{"compound": "monoclinic CdGePAs", "space_group": "Cc", "system": "sulfur dopant on a phosphorus site, 1 in every 8 substituted", "method": "AM05", "remark": "doubtful: it includes the strain energy of another functional's geometry", "substitutional energy [eV]": 0.2}
{"compound": "tetragonal MgAl2O4", "space_group": "I41/amd", "system": "germanium dopant on a magnesium site, 1 in every 4 substituted", "method": "r2SCAN", "substitutional energy [eV]": 6.2}
{"compound": "monoclinic ScIn2Hf4N7", "space_group": "C2/m", "system": "lead dopant on an indium site, 1 in every 4 substituted", "method": "HSE06", "substitutional energy [eV]": 1.8}
{"compound": "Zr3Ti3Ge2Si", "space_group": "P31m", "system": "Bi substituting for Ge, 1 in 12", "method": "PET-OMat-S (machine-learned potential)", "substitutional energy [eV]": 1.4}
{"compound": "cubic Mg2VO4", "space_group": "Fd-3m", "system": "cadmium dopant on a vanadium site, 1 in every 4 substituted", "method": "AM05", "remark": "doubtful: it includes the strain energy of another functional's geometry", "substitutional energy [eV]": 3.0}
{"compound": "tetragonal Y2FePt3Ge4", "space_group": "P-4m2", "system": "palladium dopant on a platinum site (4-fold site), 1 in every 12 substituted", "method": "vdW-DF-cx", "remark": "doubtful: it includes the strain energy of another functional's geometry", "substitutional energy [eV]": 0.3}
{"compound": "tetragonal ordered Mg0.5Cd0.25Hg0.25Te", "space_group": "I-4", "system": "iodine dopant on a tellurium site, 1 in every 16 substituted", "method": "PET-OMat-S (machine-learned potential)", "substitutional energy [eV]": 0.0}
{"compound": "1T-VS2", "system": "antimony dopant on a vanadium site, 1 in every 9 substituted", "method": "r2SCAN+D3(BJ)", "substitutional energy [eV]": 2.5}